Crystal  System  Functional  Remark  Electron affinity [eV]
HfPtSe2Te2  sheet  HSE03  doubtful  4.60